DFT results

Task: estimate the r2SCAN result for the (001) surface of Zr4InN2 (Cmcm).
Answer: surface formation energy 1.72 J/m²

Task: estimate the r2SCAN result for Zr6Ni7Al16(211) (Fm-3m, No. 225) (no spin).
Answer: surface formation energy 2.04 J/m²

Q: What does PBEsol give for the (10-12) surface of Ti3GeN2 (P63/mmc)?
A: The surface formation energy is 1.91 J/m².

Q: What does r2SCAN give for Lu2ZrO5(001) (P1, No. 1)?
A: The surface formation energy is 1.02 J/m².

Task: estimate the r²SCAN+rVV10 result for Li2MgSnS4(010) (Pmn21, No. 31).
Answer: surface formation energy 0.34 J/m²

Task: estimate the r2SCAN result for the (0001) surface of Bi (P6/mmm).
Answer: surface formation energy 0.28 J/m²
As measured, Bi (phase not stated) has a mean surface energy of 0.521 J/m² (512 K, in vacuum or argon).

Task: estimate the r2SCAN result for CuGaOS(100) (P21/c, No. 14).
Answer: surface formation energy 0.19 J/m²

Task: estimate the r²SCAN+rVV10 result for the (100) surface of HgGeSe (P21/m).
Answer: surface formation energy 0.37 J/m²

Task: estimate the r2SCAN result for Ta2P4O15(100) (P21, No. 4).
Answer: surface formation energy 0.86 J/m²

Q: What does r²SCAN+rVV10 give for the (110) surface of CuCd2GaTe4 (I-42m)?
A: The surface formation energy is 0.42 J/m².

Task: estimate the r2SCAN result for HoCuIn(20-21) (P-62m, No. 189).
Answer: surface formation energy 1.31 J/m²

Task: estimate the r²SCAN+rVV10 result for Ba8IrO2(010) (C2/m, No. 12).
Answer: surface formation energy 0.30 J/m²

Q: What does r²SCAN+rVV10 give for NaIrSe2(10-12) (P-3m1, No. 164)?
A: The surface formation energy is 0.82 J/m².

Task: estimate the r2SCAN result for Ni5Zn2Si(110) (Cmmm, No. 65) (no spin).
Answer: surface formation energy 2.03 J/m²

Q: What does PBEsol give for the (11-22) surface of MgNi3Rh3P4 (P-6m2) (no spin)?
A: The surface formation energy is 1.46 J/m².

Q: What does r2SCAN give for Al2SeS2(201) (Cc, No. 9)?
A: The surface formation energy is 0.45 J/m².